First-principles data

W(110)/a-Al₂O₃/W(110) stack with 6.2 extra O atoms per nm², F on O's site (1.8 Å into the amorphous Al2O3 from the electrode's outer plane; nearest its centre are F at 0.0 Å, Al at 1.8 Å and W at 2.1 Å) in a stack | PBEsol on r²SCAN geometries (remark: atoms' shifts narrowly missed their lab check; one small model of the interface; the stack has a lower, rebuilt form; includes a wider rearrangement of the stack; atoms move off their sites) | initial-state Al 2p binding-energy shift caused by the defect (one atom 1.8 Å from the defect's centre): -0.01 eV | initial-state W 4f binding-energy shift caused by the defect (one atom 2.1 Å from the defect's centre): -0.22 eV | initial-state O 1s binding-energy shift caused by the defect (one atom 2.4 Å from the defect's centre, the lower in value of 2 sorts there): -0.51 eV | initial-state O 1s binding-energy shift caused by the defect (one atom 2.4 Å from the defect's centre, the higher in value of 2 sorts there): -0.30 eV | initial-state Al 2p binding-energy shift caused by the defect (one atom 2.5 Å from the defect's centre): 0.12 eV | initial-state O 1s binding-energy shift caused by the defect (one atom 2.6 Å from the defect's centre): 0.00 eV